First-principles data

* Li₂N₂Ti (P-3m1, trigonal), [1-100] axis strained uniaxially by +2.4%: LDA+U atomic volume 9 Å^3/atom
* ZrSi4C5 (P3m1): RS-DDH calculated minimum direct energy gap 1.560 eV
* MoPt₂W (I4/mmm, tetragonal): LDA (VWN) average DOS within approximately ±0.2 eV of the Fermi level 0.778 states/eV per atom, average Fermi velocity 3.918 10⁵ m/s
* AlB₂LaO₆ (R-3, rhombohedral): TM atomic volume 11 Å^3/atom
* Co₄Zn (I4/m, tetragonal), under 12 GPa pressure: DFT (LDA) average DOS within approximately ±0.2 eV of the Fermi level 1.279 states/eV per atom, near-EF spin polarization -63.89 %, maximum local spin moment 1.355 Bohr magnetons
* TiNbMoCo (F-43m): SCAN calculated band gap 0.0 eV
* In₂NTi₂ (R-3m, rhombohedral): DFT-r2SCAN average DOS within approximately ±0.2 eV of the Fermi level 0.535 states/eV per atom, isotropically averaged Drude plasma energy 3.817 eV, free-carrier plasma energy in the ab plane 4.235 eV, c-axis Drude plasma frequency 2.797 eV, product of resistivity and electron mean free path, averaged over directions 16.47 10⁻¹⁶ Ω m², product of resistivity and electron mean free path in the ab plane 15.29 10⁻¹⁶ Ω m²
* FrPdH (Cmcm): DFT-r2SCAN lowest ω_opt(Γ) (< 0 if imaginary) 26.63 cm^-1
* Fe₇Pt₂ (P-31m, trigonal): EAM (force field) lowest ω_opt(Γ) (< 0 if imaginary) 67.94 cm^-1
* Au₂SbSc (P4/mmm, tetragonal): DFT-r2SCAN atomic volume 20 Å^3/atom
* HgMgO₂ (R-3m, rhombohedral), under 8 GPa pressure: DFT-PBEsol atomic volume 12 Å^3/atom
* GaPtV₂ (P4/mmm, tetragonal): MS-PBEl atomic volume 14 Å^3/atom
* Ag₂Al₂S₃Se (C2, monoclinic): MACE-MPA-0+D3(BJ) (machine-learned potential) formation energy from the elements -0.8 eV/atom
* AuPt₂Zn₃ (P4/mmm, tetragonal), under 3 GPa pressure: DFT-PBEsol (remark: without LO-TO splitting) maximum zone-center phonon frequency (no LO-TO splitting) 221 cm^-1
* α-oxygen (C2/m, monoclinic), under 4.5 GPa pressure: rev-vdW-DF2 lowest ω_opt(Γ) (< 0 if imaginary) 49.11 cm^-1
* Ca6PtAg (Amm2): PET-OMAD-S (machine-learned potential) atomic volume 31 Å^3/atom
* AlGaIn₂Sb₄ (Amm2, orthorhombic): PET-OMat-S (machine-learned potential) atomic volume 33 Å^3/atom
* K₄O₆SSe (P3m1, trigonal), -1% (0001) biaxial strain: DFT-r2SCAN strain-induced change in total energy 0.734 meV atom⁻¹, average in-plane stress (σxx + σyy)/2 (tensile > 0) -0.637 GPa
* 2H-niobium diselenide, +1.5% [1-100]/[0001] shear strain: rVV10 (remark: without LO-TO splitting) maximum zone-center phonon frequency (no LO-TO splitting) 281 cm^-1
* Hf₂NSe (P6₃/mmc, hexagonal): DFT-PBEsol bulk modulus B 178 GPa
* In5PAs4 (Imm2): DFT-r2SCAN (remark: without LO-TO splitting) maximum zone-center phonon frequency (no LO-TO splitting) 312 cm^-1
* delafossite copper indium oxide, +3.6% [0001]/[1-100] shear strain: SevenNet-0 (machine-learned potential) lowest ω_opt(Γ) (< 0 if imaginary) 108.8 cm^-1
* HfN₂O₄Y₂Zr (C2, monoclinic): DFT-r2SCAN lowest ω_opt(Γ) (< 0 if imaginary) 53.43 cm^-1, mean electronic dielectric constant ε∞ 5.502, polarization-averaged long-wavelength refractive index 2.346
* KMg4Bi3 (R-3m): DFT-PBEsol bulk modulus B 26 GPa